DFT results

We ran HSE06//r²SCAN+rVV10 on the removal of one surface atom as GeCl(g) on Cl-capped Ge(111) (Cl:Ge = 1:1 in the top layer) carrying 2.4 adsorbed O per nm² (1.25 nm² cell) (remark: not checked against measurements; a rebuilt layer, which a real surface needn't reach; an upper bound) and found that its removal energy at the easiest site found, with any ligands taken from the surface is 2.46 eV.
We ran HSE06//r²SCAN+rVV10 on the removal of one surface atom as AlCl3(g) on initially bare AlN(10-10), after adsorbing 6.5 Cl per nm² (0.93 nm² cell) (remark: not checked against measurements; a rebuilt layer, which a real surface needn't reach; an upper bound) and found that its removal energy at the easiest site found, with any ligands taken from the surface is 5.58 eV.
When the removal of one surface atom as W(g) on initially clean W(110) after adsorption of 4.7 I atoms per nm² (0.85 nm² cell) is calculated with RPBE//r²SCAN+rVV10 (remark: not checked against measurements; an upper bound), the removal energy at the easiest site found, with any ligands taken from the surface is 9.00 eV.
We ran rev-vdW-DF2//r²SCAN+rVV10 on the removal of one surface atom as InI(g) on initially bare InP(110), after adsorbing 1.4 I per nm² (1.47 nm² cell) (remark: not checked against measurements; an upper bound) and found that its removal energy at the easiest site found, with any ligands taken from the surface is 2.15 eV.
When the removal of one surface atom as H2O(g) on rearranged form of amorphous SiO2 with free OH, after adsorbing 2.8 HCl per nm² (1.45 nm² cell) is calculated with rev-vdW-DF2//r²SCAN+rVV10 (remark: not checked against measurements; a rebuilt layer, which a real surface needn't reach; an upper bound; one patch of a glass that a learned potential made), the removal energy at the easiest site found, with any ligands taken from the surface is 0.84 eV.
When the removal of one surface atom as H2O(g) on HCl-exposed hydroxylated m-ZrO₂(001) (starting surface 7.5 bridging OH/nm², HCl uptake 3.7 per nm²) (1.07 nm² cell) is calculated with HSE06//r²SCAN+rVV10 (remark: not checked against measurements; an upper bound), the removal energy at the easiest site found, with any ligands taken from the surface is 1.18 eV.
We ran RPBE//r²SCAN+rVV10 on the removal of one surface atom as CCl4(g) on initially bare 4H-SiC(11-20), after adsorbing 11.2 Cl per nm² (1.07 nm² cell) (remark: not checked against measurements; a rebuilt layer, which a real surface needn't reach; an upper bound) and found that its removal energy at the easiest site found, with any ligands taken from the surface is 6.50 eV.
We ran rev-vdW-DF2//r²SCAN+rVV10 on the removal of one surface atom as AsBr3(g) on GaAs (110) surface, bare before adsorption, with 5.9 × 10¹⁴ Br atoms/cm² adsorbed (1.35 nm² cell) (remark: not checked against measurements; a rebuilt layer, which a real surface needn't reach; an upper bound) and found that its removal energy at the easiest site found, with any ligands taken from the surface is 3.47 eV.